Simulation summary

Crystal	Symmetry	System	Functional	Result
IrLaBa<sub>3</sub>O<sub>6</sub>	R-3c	-	r2SCAN with spin–orbit coupling	valence-band spin-splitting energy 0.00 meV; VB spin-splitting coefficient α 0.00 eV Å; conduction-band spin splitting 0.00 meV; conduction-band spin-splitting constant α 0.00 eV Å
Al<sub>6</sub>IrFe<sub>5</sub>	Cmmm	-	DFT-r2SCAN	average QTAIM atomic volume of Fe 17.2 Å3; average QTAIM atomic volume of Ir 27.6 Å3; average QTAIM atomic volume of Al 6.6 Å3
BiInMg<sub>4</sub>	P4/mmm	-	DFT-r2SCAN	worst-axis resistivity scaling figure of merit ρ<sub>0</sub> × λ 199 ×10⁻¹⁶ Ω m²
Hf2V4Zn3C3	C2/c	-	DFT-r2SCAN	⟨q<sub>Bader</sub>⟩(Hf) 1.66 e; ⟨q<sub>Bader</sub>⟩(V) 1.15 e; ⟨q<sub>Bader</sub>⟩(Zn) -0.73 e; ⟨q<sub>Bader</sub>⟩(C) -1.92 e
Al<sub>2</sub>Cu<sub>8</sub>Si	C2/m	-	DFT-r2SCAN	elastic stiffness constant C<sub>44</sub> 88.3 GPa; elastic stiffness constant C<sub>55</sub> 26.6 GPa; elastic stiffness constant C<sub>66</sub> 92.4 GPa; elastic stiffness constant C<sub>15</sub> -32.1 GPa; elastic stiffness constant C<sub>25</sub> 15.0 GPa; elastic stiffness constant C<sub>35</sub> 17.7 GPa
SnMgLa<sub>2</sub>	Fm-3m	-	DFT-r2SCAN	wavelength of the reflectance dip 720 nm; dip reflectance 50 %
KTlOsCl6	C2	-	DFT-HSE06	computed band gap E<sub>g</sub> 1.6 eV
LaCs<sub>3</sub>Br<sub>6</sub>	C2/c	-	r2SCAN+rVV10 shifted to the HSE06 gap	direct absorption onset at α = 1 μm⁻¹ 5.51 eV; computed energy difference ΔE (absorption onset minus band gap) 0.15 eV; direct absorption onset at α = 10 μm⁻¹ 5.75 eV; 589 nm absorption coefficient due to k-conserving transitions 0.00 per μm; maximum theoretical PV efficiency for a 0.5-micrometer-thick absorber (direct absorption only) 0.0 %
Ti<sub>4</sub>C<sub>2</sub>SbAs	P-6m2	-	DFT-r2SCAN	N(E<sub>F</sub>) 0.55 per eV per atom
C<sub>18</sub>H<sub>20</sub>N<sub>6</sub>O<sub>10</sub>	C2	-	r2SCAN+rVV10 shifted to the HSE06 gap	index of refraction at 589 nm for light polarized 3° from the c-axis 1.63; b-axis refractive index at 589 nm 1.95; RI at 589 nm (almost normal to the bc plane) 2.43
MnZnSiO<sub>5</sub>	P-1	-	r2SCAN+U	cell volume per atom 10 Å³ per atom
C<sub>9</sub>H<sub>7</sub>NO<sub>4</sub>Zn	C2/c	-	r2SCAN+rVV10	shear modulus 18.4 GPa; Young's modulus 47.4 GPa; Poisson ratio (ν) 0.29; density 2.19 g/cm3; B 30.2 GPa; universal anisotropy index (5G_V/G<sub>R</sub> + K<sub>V</sub>/K<sub>R</sub> − 6) 4.7
Ag2GaAlSe4	I-4	-	DFT-HSE06	computed direct gap E<sub>g</sub>^dir 1.88 eV; computed E<sub>gap</sub> with SO coupling 1.84 eV
PtRb<sub>2</sub>I<sub>5</sub>	Cmmm	-	r2SCAN+rVV10	Pt–I nearest-neighbor distance 2.67 Å; Rb–I nearest-neighbor distance 3.78 Å
FrAs<sub>4</sub>O<sub>6</sub>I	P6/mmm	-	r2SCAN+rVV10	ΔE(VB1–VB2) 1.06 eV
GaVSe3	P21/m	-	r2SCAN+rVV10 shifted to the HSE06 gap	computed energy difference ΔE (absorption onset minus band gap) 0.05 eV; direct absorption onset at α = 10 μm⁻¹ 1.74 eV; 589 nm absorption coefficient due to k-conserving transitions 29 per μm; maximum theoretical PV efficiency for a 0.5-micrometer-thick absorber (direct absorption only) 31.3 %
Al<sub>8</sub>Au<sub>5</sub>La<sub>2</sub>Si<sub>2</sub>	Cmmm	-	DFT-r2SCAN	average QTAIM atomic volume of La 21.9 Å3; average QTAIM atomic volume of Au 35.9 Å3; average QTAIM atomic volume of Al 8.2 Å3; average QTAIM atomic volume of Si 21.3 Å3
Th2Zn17-type Zn<sub>17</sub>Sm<sub>2</sub>	-	-	DFT-r2SCAN	Sm 5d PDOS at E<sub>F</sub> (states/eV/Sm atom) 0.64; Zn 3d PDOS at E<sub>F</sub> (states/eV/Zn atom) 0.005
AgCuSbTe3	P21/m	-	r2SCAN+rVV10	principal EFG component V<sub>zz</sub> at the Sb site -9.44 ×10²¹ V/m²; η<sub>Q</sub>(Sb) 0.13; magnitude of e²qQ/h at the Sb site 124 MHz; position of the highest-frequency peak in the antimony NQR spectrum 37.1 MHz
AlCo<sub>2</sub>Ba<sub>2</sub>F<sub>11</sub>	P3<sub>2</sub>	-	r2SCAN+U	⟨q<sub>Bader</sub>⟩(Ba) 1.77 e; ⟨q<sub>Bader</sub>⟩(Co) 1.53 e; ⟨q<sub>Bader</sub>⟩(Al) 2.63 e; ⟨q<sub>Bader</sub>⟩(F) -0.84 e
Sn<sub>2</sub>Ni<sub>2</sub>ScLa	P-3m1	-	DFT-r2SCAN	free-carrier plasma frequency 3.68 eV; root-mean-square Fermi velocity 5.17 ×10⁵ m/s; product of electrical resistivity ρ and carrier mean free path λ 19.3 ×10⁻¹⁶ Ω m²; plasma frequency along the direction where it is lowest 3.39 eV; maximum plasma frequency 3.81 eV; resistivity × MFP along the best axis 18.3 ×10⁻¹⁶ Ω m²
C<sub>16</sub>H<sub>6</sub>F<sub>10</sub>N<sub>2</sub>	P-1	-	r2SCAN+rVV10	∂E<sub>g</sub>/∂p -62.7 meV/GPa; computed dE_g/d ln V 0.84 eV; computed volume deformation potential of the minimum direct band gap 0.41 eV; B 13.4 GPa
InAu<sub>3</sub>Y<sub>2</sub>	Fmmm	-	DFT-r2SCAN	lightness (L*) 75; a* coordinate in CIELAB color space -1; CIELAB b* 7; C* 7
Sr2PdCuP2	P-6m2	-	DFT-r2SCAN	magnitude of e²qQ/h at the Cu site 53.1 MHz; position of the highest-frequency peak in the copper NQR spectrum 26.6 MHz
GaPdScY	Amm2	-	DFT-r2SCAN	N(E<sub>F</sub>) 0.58 per eV per atom
PdCeTlSe<sub>3</sub>	P2<sub>1</sub>/m	-	DFT-HSE06	computed band gap E<sub>g</sub> 0.0 eV
Na10Se4S	I4/m	-	r2SCAN+rVV10	convex hull distance ΔE<sub>hull</sub> 2 meV per atom; energy of cohesion 2.94 eV atom⁻¹; density 2.56 g/cm3
Sn<sub>4</sub>CuS<sub>8</sub>	F-43m	119Sn Mössbauer spectrum	DFT-r2SCAN	Sn isomer shift δ (vs. CaSnO<sub>3</sub> or SnO<sub>2</sub>) 1.59 mm/s; electric quadrupole splitting at the tin nucleus 0.09 mm/s; principal EFG component V<sub>zz</sub> at the Sn site -1.04 ×10²¹ V/m²; η<sub>Q</sub>(Sn) 0.00
AlGaAuSc	Pmmm	-	DFT-r2SCAN	Ga 4p electron count per atom (filled states) 2.4; occupied Ga 4p band centre relative to E<sub>F</sub> -3.32 eV; Al 3p electron count per atom (filled states) 2.2; occupied Al 3p band centre relative to E<sub>F</sub> -3.67 eV
La<sub>4</sub>Ge<sub>2</sub>N	Cmce	-	DFT-r2SCAN	interband part of Im ε(ω) at a photon energy of 3 eV 12; interband part of Im ε(ω) at a photon energy of 5 eV 7.4
K3DyY2O6	C2/m	-	DFT-r2SCAN	O 2p electron count per atom (filled states) 5.0; centre of gravity of the occupied O 2p states with respect to the top of the valence band -1.04 eV
AlFe<sub>2</sub>La<sub>2</sub>	Cmmm	-	DFT-r2SCAN	N(E<sub>F</sub>) 0.66 per eV per atom